orthorhombic MnZn2N3 (100) in No. 36, 9.4 Å film by HSE03 (remark: not the ground state) → total magnetic moment per atom 0.3 μB per atom
VFeGa, (110) film, about 10 Å thick, with Al for the outermost Ga by DFT-PBEsol → total magnetic moment per atom 0.1 μB per atom
Rh2CoAl in Fm-3m, (110) surface, 6.3 Å film by DFT-PBEsol → total magnetic moment per atom 0.7 μB per atom
MnNi2 in I41/amd, (001) surface, 10.8 Å film by DFT-HSE06 → total magnetic moment per atom 1.8 μB per atom
tetragonal Co5WSi4 in No. 123 by BEEF-vdW → total magnetic moment per atom 0.3 μB per atom
RhCo8 in I4/mmm, (100) surface, 14.9 Å film by DFT-HSE06 → total magnetic moment per atom 1.8 μB per atom
TiAu2Al, (110) film, about 9 Å thick by DFT-PBEsol → total magnetic moment per atom 0.3 μB per atom
YFe4Sn6 in I-42m by BEEF-vdW → total magnetic moment per atom 0.7 μB per atom
cubic ZnCuCr4Se8 in No. 216 by DFT-PBEsol → total magnetic moment per atom 0.8 μB per atom
tetragonal CaMnRuGe2 (100) in No. 119, 6.0 Å film by DFT-HSE06 → total magnetic moment per atom 0.7 μB per atom
Fe3Co2 in P4/mmm, (110) surface, 7.9 Å film by r2SCAN+rVV10 → total magnetic moment per atom 2.5 μB per atom
monoclinic CoAgCu (001) in No. 12, 13.5 Å film by DFT-HSE06 (remark: doubtful: the cells may be in different spin or electronic states, so their differences needn't come from the stated change) → total magnetic moment per atom 0.7 μB per atom